Simulation summary

1. Pd-Sn compound Pd5Sn [R32, no. 155]: hybrid DFT (HSE06) E_f -0.48 eV/atom
2. Sc4P3S [Pm-3m]: DFT (PBEsol) E_f -1.73 eV/atom
3. Mg-Sc-Zr compound MgSc4Zr [P4/mmm, no. 123]: rMS-RPBEl E_f 0.01 eV/atom
4. zinc hafnium titanium nitride (Zn2HfTiN4) [P2/m, no. 10]: RPA@r²SCAN E_f -0.92 eV/atom